First-principles data

1. ordered Hg0.4Mg0.6Te (space group #160): WC heat of formation -0.55 eV/atom
2. RbCrSe2O8 (space group P-3), spins up-up-down: HSE06 hybrid DFT largest on-site spin moment 2.837 Bohr magnetons, magnetic energy difference ΔE vs. the FM-start calculation -1.084 meV per Cr atom
3. Al6Zn6ScY2 (space group #69), ε_[001] = -1.2%, uniaxial: HSE06 hybrid DFT density of states within about 0.4 eV of the Fermi energy 0.217 states/eV per atom, strain-induced change in total energy 1.279 meV per atom, uniaxial stress (tension positive) -1.946 GPa
4. SnNi3 (space group #194), ε_[11-20] = +1%, uniaxial: r2SCAN meta-GGA mean lateral strain ε_lat -0.297 %
5. CdZnGe2P2As2 (space group #5), [010], [100] shear strain component = +4.5%: r2SCAN meta-GGA calculated lowest direct bandgap 0.662 eV
6. FeMnCo2Pd8 (space group P-31m): HISS calculated band gap 0.00 eV
7. AuIrS4 (space group #10), +0.75% (001) biaxial strain: r2SCAN meta-GGA V/N 19.2 A^3/atom
8. In2Te (space group #194), constrained to the In2Se lattice: r2SCAN meta-GGA density of states within about 0.2 eV of the Fermi energy 0.398 states/eV per atom
9. Ga4CdO7 (space group #15): r2SCAN meta-GGA (remark: doubtful) reciprocal of the direction-averaged inverse hole effective mass 1.617 mₑ
10. CrMn2GeS6 (space group #146), under uniaxial strain of +4.5% in the [0001] direction, other dimensions fixed: HSE06 hybrid DFT calculated band gap 0.00 eV
11. CoLa2MgO6 (space group #148): r2SCAN meta-GGA lattice constant a 5.473 angstrom, lattice parameter c 13.16 angstrom, calculated density 6.668 g cm⁻³, mean nearest-neighbour (NN) spacing 2.003 angstrom, shortest Co nearest-neighbour distance 1.872 angstrom, distance from Co to its farthest first-shell neighbor 1.872 angstrom
12. Rh4CuAl3 (space group R-3m), +1% uniaxial strain along [1-100], other dimensions held: GGA-PBEsol calculated band gap 0.00 eV
13. Pt5O8 (space group #216): GGA-PBEsol V/N 13.3 A^3/atom
14. Zn7S3Se4 (space group #44), +0.5% (001) biaxial strain: Stillinger-Weber (force field) strain-induced change in total energy 0.365 meV per atom, mean biaxial stress (tension positive) 0.553 GPa
15. BaPbNCl (space group Pmm2): vdW-DF3-opt1 density of states within about 0.2 eV of the Fermi energy 0.272 states/eV per atom, ⟨vF⟩ 3.956 10⁵ m/s
16. Sb2OS2 (space group C2/m): GW (G0W0@PBEsol) calculated lowest direct bandgap 1.827 eV
17. AlPtCo5W (space group #38): GGA-PBEsol total magnetic moment per atom 0.38 Bohr magnetons per atom
18. Si5Ge4Sn (space group Imm2): GW (G0W0@HSE06) calculated lowest direct bandgap 0.700 eV
19. Al2CdO4 (space group #74), +1.5% (001) biaxial strain: r²SCAN+SOC V/N 10.7 A^3/atom
20. Cr2MnSiSe6 (space group #146), +2% equibiaxial strain in (0001), other strain components zero: DFT-LDA density of states within about 0.2 eV of the Fermi energy 0.276 states/eV per atom, spin polarization around the Fermi energy 46.78 %, largest on-site spin moment 4.260 Bohr magnetons
21. CS2 (space group #167): r²SCAN+D3(BJ) reciprocal of the direction-averaged inverse hole effective mass 1.983 mₑ
22. Sc4BAs2 (space group #139): PET-OMAD-S (machine-learned potential) bulk modulus K 83 GPa
23. HfTiSnS6 (space group P3m1): r²SCAN+rVV10 heat of formation -1.33 eV/atom
24. C50H48N6O2 (space group #2): DFT-LDA calculated lowest direct bandgap 0.901 eV
25. Co4Ga3Sn (space group R-3m): GGA-PBEsol density of states within about 0.2 eV of the Fermi energy 0.470 states/eV per atom, spin polarization around the Fermi energy 30.34 %, Hill shear modulus 68.92 GPa, isotropic Young's modulus in the Voigt–Reuss–Hill (VRH) scheme 183.4 GPa, stiffness matrix element C11 296.5 GPa, stiffness matrix element C12 134.9 GPa
26. Rh4ZrMg2Ge (space group #123): MACE-MPA-0 (machine-learned potential) lowest zone-center optical phonon frequency (negative if imaginary) 110.5 cm^-1
27. MgO10 (space group #123): r²SCAN+D3(BJ) V/N 10.4 A^3/atom
28. CrMn8 (space group #139), constrained to the V8Cr lattice: MS1 (remark: doubtful) total magnetic moment per atom 1.24 Bohr magnetons per atom
29. PtPd4Mn (space group #12), +3% (001) biaxial strain: HSE06 hybrid DFT calculated band gap 0.00 eV
30. RhGa (space group P213), -2% biaxial strain in the (001) plane: optPBE-vdW strain-induced change in total energy 10.07 meV per atom, mean biaxial stress (tension positive) -5.513 GPa
31. Sr3Cd4Si2 (space group C2/m): SG4 density of states within about 0.2 eV of the Fermi energy 0.369 states/eV per atom
32. SnTl2Se3 (space group #2): PET-OMAD-S (machine-learned potential) Hill shear modulus 7.16 GPa, isotropic Young's modulus in the Voigt–Reuss–Hill (VRH) scheme 19.06 GPa, polycrystalline Poisson's ratio ν (Hill average) 0.330, aggregate compressional wave velocity VP 1.975 km/s, vt (polycrystal) 0.995 km/s, Debye temperature from elastic constants 107.8 K